| Crystal | Symmetry | Case | Functional | Median phonon mean free path for heat conduction [nm] | Median heat-carrier speed [km/s] | Median τ of heat-carrying phonons [ps] |
|---|---|---|---|---|---|---|
| TiAlCa2Si2O9F | P1 | calculated at 600 K | r²SCAN | 2.7 | 3.4 | 0.78 |